{"formula": "Ge5SeTe4", "sg": "R3m", "xc": "PET-OMAD-S (machine-learned potential)", "elastic stiffness constant C11 [GPa]": 49.68, "elastic stiffness constant C12 [GPa]": 61.99, "elastic stiffness constant C13 [GPa]": 2.87, "elastic stiffness constant C33 [GPa]": 24.10, "elastic stiffness constant C44 [GPa]": 15.12}
{"formula": "BaFe2ZrO6", "sg": "P4/mmm", "xc": "rigid-ion Morse (force field)", "elastic stiffness constant C11 [GPa]": 221.3, "elastic stiffness constant C12 [GPa]": 191.4, "elastic stiffness constant C13 [GPa]": 97.96, "elastic stiffness constant C33 [GPa]": 312.1, "elastic stiffness constant C44 [GPa]": -161.4}
{"formula": "PtCo", "sg": "Pm-3m", "xc": "DFT-PBEsol", "remark": "doubtful: the cell is unstable against strain in DFT", "elastic stiffness constant C11 [GPa]": 126.0, "elastic stiffness constant C12 [GPa]": 295.8, "elastic stiffness constant C44 [GPa]": 141.1}
{"formula": "GaNb3", "sg": "Pm-3m", "case": "using the Nb3Si cell parameters", "xc": "DFT-PBEsol", "elastic stiffness constant C11 [GPa]": 142.5, "elastic stiffness constant C12 [GPa]": 218.1, "elastic stiffness constant C44 [GPa]": 84.17}